compound & case & method & remark & result \\
\hline
adsorbate-free Co (0001) facet & surface Co atom (bonded to H and 9 Co, and to S of the adsorbate; 0.1 Å above the adsorbate-free surface's top heavy atom) beside reacted BuSH (split into C4H9S (on Co) and H (on Co)), at a coverage of 1.19/nm² & r²SCAN+rVV10 & other products may be lower & d(Co–H) 1.73 Å; min. Co-Co bond distance 2.45 Å; longest Co-Co bond distance 2.54 Å; cobalt–sulfur bond distance to the adsorbate 2.30 Å \\
CoSi$_{2}$(111) (bare, Si-Co-Si termination) & surface Co atom (bonded to H and 7 Si; 0.6 Å below the adsorbate-free surface's top heavy atom) beside reacted HBr (split into Br (on Co and Si) and H (on Co)), at a coverage of 0.91/nm² & r²SCAN+rVV10 & other products may be lower & d(Co–H) 1.58 Å; length of the shortest cobalt–silicon bond 2.22 Å; d$_{max}$(Co–Si) 2.35 Å \\
p(2×2)-O/Ir(111) (0.25 ML, fcc hollow) & Co atom (bonded to H, 5 C and Co) of intact adsorbed dicobalt hexacarbonyl tert-butylacetylene, at a coverage of 0.98/nm² & r²SCAN+rVV10 & at best metastable, as a reacted form is lower & d(Co–H) 1.65 Å; length of the shortest cobalt–carbon bond 1.77 Å; d$_{max}$(Co–C) 2.13 Å; bond length d(Co-Co) 2.45 Å; height z (z = 0 at the top heavy atom of the adsorbate-free surface) 2.5 Å \\
clean C54-TiSi$_{2}$(001) slab & Co atom (bonded to H and 2 C, and to 2 Si and Ti of the surface) of intact adsorbed CoCp2, at a coverage of 0.64/nm² & r²SCAN+rVV10 & the thin slab distorts; the surface is metastable, as it has a lower form; partly dissociated, with a bond stretched by over 18% & d(Co–H) 1.78 Å; length of the shortest cobalt–carbon bond 2.00 Å; d$_{max}$(Co–C) 2.16 Å; minimum Co–Si bond distance to the substrate 2.17 Å; d$_{max}$(Co–Si) to the surface 2.18 Å; interatomic distance of the Co-Ti bond (adsorbate to substrate) 2.54 Å \\